Simulation summary

## LiBaAl3N4 (space group No. 8)
G₀W₀@r²SCAN, before the exciton results
theoretical G0W0 band gap without excitonic effects: 3.61 eV

## Sr3(AsO4)2 (space group R-3m)
G₀W₀@r²SCAN, before the exciton results
theoretical G0W0 band gap without excitonic effects: 7.32 eV